DFT results

| formula | space group | functional | density of states N(E) averaged over approximately EF ± 0.4 eV [states/eV per atom] |
|---|---|---|---|
| Ni₃P₈Ti₄ | P-4m2 | PBE | 0.464 |